{"formula": "monoclinic P21/c Hf₀.₅Zr₀.₅O₂ with 6.25% cation-site La doping and 1.56% of O sites vacant for charge compensation", "case": "lattice-matched to the polar phase's (001) plane under -3% biaxial strain, own minimum-energy orientation, cation disorder from a single Hf₁₅Zr₁₅La₂O₆₃ SQS", "xc": "r²SCAN", "remark": "not checked against measurements", "mean static k value at fixed strain": 18.6, "static κ normal to the film at fixed strain, long axis out-of-plane, 2-fold axis in-plane": 16.5, "orientationally averaged ε_∞": 4.74, "lowest principal low-frequency permittivity at constant strain, electronic plus ionic": 16.2, "middle principal static relative permittivity at fixed strain": 19.4, "maximum principal value of the clamped static dielectric tensor (constant strain)": 20.2}
{"formula": "aqueous-phase cathodic half-reaction [VOCl(H₂O)₄]⁺ + H⁺ + e⁻ → [VCl(OH)(H₂O)₄]⁺", "xc": "ωB97M-V/SMD//B3LYP-D4 with no outer waters", "remark": "this method missed its lab check; the method's mean absolute error on like measurements is 0.49 V", "standard electrode potential vs SHE [V]": 0.58}
{"formula": "slab model of the orthorhombic Pca21 Hf₀.₅Zr₀.₅O₂ (101) surface (free-standing, 8 cation layers)", "case": "c as the polar axis, Hf layers alternating with Zr layers, 37 Å² surface cell with 1 H₂O added to each side and 1 H⁺ removed from the positive side and placed on the negative side", "xc": "r2SCAN+rVV10", "remark": "not checked against measurements", "eff. coordination no., cation layer 7 from the positive-polarization side": 6.9, "eff. coordination no., cation layer 8 from the positive-polarization side": 5.7}
{"formula": "ZB AlN containing 33.3% indium (cation basis)", "case": "fully relaxed, single Al₃₂In₁₆N₄₈ SQS", "xc": "r2SCAN+rVV10", "V per cation [Å^3]": 23.77}
{"formula": "HBr adsorbed on the bare (110) facet of Mo", "case": "intact molecule, surface coverage 0.89 nm^-2", "xc": "vdW-DF2", "remark": "the same calculation in r2SCAN+rVV10 missed its lab check; at best metastable, as a reacted form is lower in r2SCAN+rVV10", "adsorption energy (negative if bound) [eV]": -0.26}
{"formula": "the reaction tmeda* → CH3N(CH3)CH2CHN(CH3)CH3* + H* on Si-terminated NiSi2(111)", "case": "tmeda: tetramethylethylenediamine", "xc": "RPBE//rev-vdW-DF2", "remark": "not checked against measurements", "reaction energy for separately adsorbed reactants and products [eV]": 0.10}
{"formula": "cleavage of the Si–N bond by H₃PO₄ in water for the Si(NH₂)₃-N(CH₃)SiH₃ cluster model of SiCN", "case": "explicit solvation by 3 further H2O, 1 mol dm⁻³ etchant, by an associative mechanism", "xc": "LC-ωPBE-D3(BJ)/SMD//B3LYP-D4", "remark": "this method missed its lab check; probably overstates the barrier, as another protonated group would leave first; ωB97M-V's Si-N barriers are far below those from measured etch rates", "Gibbs free energy barrier at 25 °C (largest rise from the reactants or any preceding minimum) [kJ mol⁻¹]": 42.7, "decadic logarithm of the Eyring–Polanyi rate per bond in s⁻¹ at 25 °C with etchant at 1 mol dm⁻³": 5.3}
{"formula": "Si(111) with one F bonded to every outermost Si atom", "case": "etch step (*Si)3Si• + HCl(g) → (*Si)3SiCl + H(g) (the dangling bond taking Cl from HCl), surface area of 1.15 nm² per cell", "xc": "r2SCAN+rVV10", "remark": "not checked against measurements", "ΔE_ads before reaction (negative if bound) [eV]": -0.24, "E_rxn, isolated reactants to isolated products [eV]": 0.38, "energy of the adsorbed products relative to the separated reactants, before desorption [eV]": 0.35, "E_des of the gaseous product [eV]": 0.02}
{"formula": "oxygen vacancy in amorphous In–Ga–Zn–O (In:Ga:Zn = 1:2:1)", "xc": "HSE06 (relaxed in HSE06)", "remark": "a learned potential made the glass; not checked against measurements", "spread (σ) between samples of the long-range migration energy barrier from the most stable site, charge +2 [eV]": 0.22}
{"formula": "gas-phase dissociative ionization e⁻ + NEtMe2 → CH2NMe2⁺ + CH3 + 2 e⁻", "case": "parent molecule: ethyldimethylamine", "xc": "ωB97M-V//ωB97X-D3(BJ)", "0 K thermochemical threshold energy [eV]": 8.91}
{"formula": "amorphous SiO2 between Pt(111) electrodes", "case": "O atom (bonded to 2 Si at 1.61 Å with an angle of 144°; 5.1 Å into the amorphous SiO2 from the electrode's outer plane) in a stack", "xc": "PBEsol ΔSCF on r2SCAN geometries", "remark": "atoms' shifts narrowly missed their lab check; one small model of the interface; the stack has a lower, rebuilt form; the shift's zero is unsure by a few tenths of an eV", "O 1s CLS vs. mean BE in a-SiO₂ at 3–5.5 Å from the metal [eV]": 0.16, "initial-state shift of the oxygen 1s binding energy from its average in the amorphous SiO₂ at distances of 3 to 5.5 Å from the metal [eV]": -0.04, "final-state part of the O 1s CLS (vs. a-SiO₂ mean, 3–5.5 Å from the metal) [eV]": 0.20}
{"formula": "F dopant at the O site of amorphous In-Ga-O with cation ratio In:Ga = 1:1", "case": "on a fourfold-coordinated O site with Ga (1.98, 2.04 Å) and In (2.16, 2.54 Å) neighbors in the defect-free host", "xc": "HSE06 (relaxed in HSE06)", "remark": "a learned potential made the glass; not checked against measurements; one site in one model", "(+/−) level's depth below the conduction band minimum [eV]": -0.73}